Simulation summary

formula  symmetry  system  method  volume [Å³/atom]
SnHg₄Se₅  I-4, #82  -  r²SCAN+SOC  30.8
Zr2GaN  R-3m  -  r²SCAN+D3(BJ)-ATM  15.9
Na₂AuCoO₄  Cm, #8  +0.75% (100) biaxial strain  r²SCAN  14.0
Mg5ZnO6  P-6m2  +2% biaxial strain in the (11-20) plane  r²SCAN  11.2